First-principles data

crystal, space group, functional, result
In3YMg2, No. 65, PET-OMAD-S (machine-learned potential), shear modulus (Hill average) 29.76 GPa; Young's modulus (Hill average) 74.63 GPa; Poisson's ratio (Hill average) 0.254; longitudinal speed of sound in a polycrystal 3.946 km/s; transverse speed of sound in a polycrystal 2.267 km/s; elastic Debye temperature 263.5 K
GaCoRhFe, No. 216, SevenNet-0 (machine-learned potential), shear modulus (Hill average) 25.49 GPa; Young's modulus (Hill average) 73.35 GPa; elastic constant C11 207.8 GPa; elastic constant C12 197.3 GPa; elastic constant C44 62.11 GPa; Poisson's ratio (Hill average) 0.439
ordered CdAl0.5In1.5O4, No. 166, MACE-MPA-0 (machine-learned potential), shear modulus (Hill average) 49.40 GPa; Young's modulus (Hill average) 131.9 GPa; highest zone-centre vibration of the computed cell 597.7 cm⁻¹; energy of mixing from CdIn2O4 and CdAl2O4 in the Fd-3m structure 27.28 meV/atom; Poisson's ratio (Hill average) 0.335; longitudinal speed of sound in a polycrystal 5.585 km/s
Bi5SbTe8S, No. 8, MACE-MPA-0+D3(BJ) (machine-learned potential), shear modulus (Hill average) 17.70 GPa; Young's modulus (Hill average) 45.95 GPa; highest zone-centre vibration of the computed cell 202.3 cm⁻¹; energy of mixing from Bi5SbTe9 and Bi5SbS9 in the Cm structure 12.69 meV/atom; Poisson's ratio (Hill average) 0.298
GaAuTe2, No. 122, DFT-LDA, shear modulus (Hill average) 18.80 GPa; Young's modulus (Hill average) 51.16 GPa; elastic constant C11 78.06 GPa; elastic constant C12 55.24 GPa; elastic constant C13 52.84 GPa; elastic constant C33 72.66 GPa
Sn4Au3AgSb4, No. 215, MACE-MPA-0 (machine-learned potential), shear modulus (Hill average) 3.52 GPa; Young's modulus (Hill average) 10.35 GPa; highest zone-centre vibration of the computed cell 117.3 cm⁻¹; energy of mixing from AgSnSb and AuSnSb in the F-43m structure 1.849 meV/atom; Poisson's ratio (Hill average) 0.472; longitudinal speed of sound in a polycrystal 2.776 km/s
cubic SnSrO3, No. 221, HSE, shear modulus (Hill average) 99.75 GPa; Young's modulus (Hill average) 249.4 GPa; elastic constant C11 318.4 GPa; elastic constant C12 90.05 GPa; elastic constant C44 91.16 GPa; Poisson's ratio (Hill average) 0.250
Ir2Sr3BaO9, No. 164, MACE-MPA-0 (machine-learned potential), shear modulus (Hill average) 42.04 GPa; Young's modulus (Hill average) 107.3 GPa; elastic constant C11 127.0 GPa; elastic constant C12 51.70 GPa; elastic constant C13 56.24 GPa; elastic constant C33 136.5 GPa
Ba3Ca3As4P2, R32, GGA-PBEsol, shear modulus (Hill average) 25.11 GPa; Young's modulus (Hill average) 63.40 GPa; highest zone-centre vibration of the computed cell 303.2 cm⁻¹; energy of mixing from BaCaAs2 and BaCaP2 in the P-6m2 structure 8.057 meV/atom; Poisson's ratio (Hill average) 0.262; longitudinal speed of sound in a polycrystal 4.318 km/s
CoTiGe, No. 62, PET-OMat-S (machine-learned potential), shear modulus (Hill average) 73.30 GPa; Young's modulus (Hill average) 190.1 GPa; highest zone-centre vibration of the computed cell 308.8 cm⁻¹; Poisson's ratio (Hill average) 0.296; longitudinal speed of sound in a polycrystal 5.951 km/s; transverse speed of sound in a polycrystal 3.201 km/s
Zn6Pd3La2, No. 189, PET-OMat-S (machine-learned potential), shear modulus (Hill average) 16.06 GPa; Young's modulus (Hill average) 44.83 GPa; elastic constant C11 97.18 GPa; elastic constant C12 61.73 GPa; elastic constant C13 60.12 GPa; elastic constant C33 86.02 GPa
Pt6Ni5Si, Cmmm, PET-OMat-S (machine-learned potential), shear modulus (Hill average) 70.55 GPa; Young's modulus (Hill average) 190.8 GPa; Poisson's ratio (Hill average) 0.352; longitudinal speed of sound in a polycrystal 4.474 km/s; transverse speed of sound in a polycrystal 2.136 km/s; elastic Debye temperature 301.5 K
GaAlInP2As, No. 5, PET-OMAD-S (machine-learned potential), shear modulus (Hill average) 34.25 GPa; Young's modulus (Hill average) 88.42 GPa; highest zone-centre vibration of the computed cell 399.2 cm⁻¹; energy of mixing from InAl2P2As and InGa2P2As in the Imm2 structure 1.897 meV/atom; Poisson's ratio (Hill average) 0.291; Vickers hardness (empirical estimate) 5.172 GPa
InPd2Mg3, No. 123, MACE-MPA-0 (machine-learned potential), shear modulus (Hill average) 24.18 GPa; Young's modulus (Hill average) 63.78 GPa; elastic constant C11 89.78 GPa; elastic constant C12 45.08 GPa; elastic constant C13 51.46 GPa; elastic constant C33 61.26 GPa
AlSI, No. 31, HSE06+D3(BJ), shear modulus (Hill average) 14.13 GPa; Young's modulus (Hill average) 34.76 GPa; Poisson's ratio (Hill average) 0.230
Ti2VGe6, C222, PET-OMat-S (machine-learned potential), shear modulus (Hill average) 77.29 GPa; Young's modulus (Hill average) 190.7 GPa; Poisson's ratio (Hill average) 0.234; longitudinal speed of sound in a polycrystal 5.698 km/s; transverse speed of sound in a polycrystal 3.360 km/s; elastic Debye temperature 442.7 K